DFT results

When L12 Al3Hf is calculated with PBEsol, fully quasi-harmonic, the mean linear thermal expansion coefficient at 300 K (full QHA, PBEsol) is 12.3 ×10⁻⁶ K⁻¹. When MgAl3 [Pm-3m] is calculated with PBEsol, fully quasi-harmonic, the mean linear thermal expansion coefficient at 300 K (full QHA, PBEsol) is 23.0 ×10⁻⁶ K⁻¹. We ran PBEsol, fully quasi-harmonic on CeNiAl2 [Cmcm] and found that its mean linear thermal expansion coefficient at 300 K (full QHA, PBEsol) is 8.5 ×10⁻⁶ K⁻¹. When L12 Al3Lu is calculated with PBEsol, fully quasi-harmonic, the mean linear thermal expansion coefficient at 300 K (full QHA, PBEsol) is 14.6 ×10⁻⁶ K⁻¹. When Heusler AlPd2Sc [Fm-3m, #225] is calculated with PBEsol, fully quasi-harmonic, the mean linear thermal expansion coefficient at 300 K (full QHA, PBEsol) is 14.9 ×10⁻⁶ K⁻¹. Measurements on Al3Ti (I4/mmm) find a linear thermal expansion coefficient of 10.65 10⁻⁶/K (293 to 1143 K). When L12 Al3Ti is calculated with PBEsol, fully quasi-harmonic, the mean linear thermal expansion coefficient at 300 K (full QHA, PBEsol) is 12.7 ×10⁻⁶ K⁻¹.